Simulation summary

1. α-quartz SiO2 (P3221), Al on Si's site next to S on O's site, charge +2, spin 1/2, about C1 symmetry, nucleus: O with 2 Si at 1.59 to 1.64 Å, 3.05 Å from the atom with the most spin: PBEsol on HSE06 geometries a_iso(¹⁷O) -8.00 MHz, uniaxial hyperfine constant b of the oxygen-17 nucleus (A∥ = a + 2b) -2.50 MHz, ¹⁷O nuclear quadrupole coupling e²Qq/h -5.50 MHz, Voronoi atomic spin population ρ 0.017 electrons
2. ZnTe (F4̄3m, #216), H interstitial, net spin 1 μB at charge 0 and 0 μB at charge -1: DD-r2SCAN (remark: one charge is never the lowest (negative U); one vibration describes it poorly; such barriers missed their lab check, and real ones can be far lower) classical activation energy for electron capture at charge 0, from the CC diagram 0.00 eV